{"compound": "In3AsSe3", "space_group": "Cm, monoclinic", "method": "HSEsol", "total magnetic moment per atom [μ_B/atom]": 0.00}
{"compound": "La2(CN2)3", "space_group": "R-3c, rhombohedral", "method": "r²SCAN", "total magnetic moment per atom [μ_B/atom]": 0.00}
{"compound": "NiCu47Sn16", "space_group": "Cm, monoclinic", "method": "r²SCAN", "total magnetic moment per atom [μ_B/atom]": 0.00}
{"compound": "defect chalcopyrite CdAl2Se4", "space_group": "I-4", "method": "r2SCAN+rVV10", "total magnetic moment per atom [μ_B/atom]": 0.00}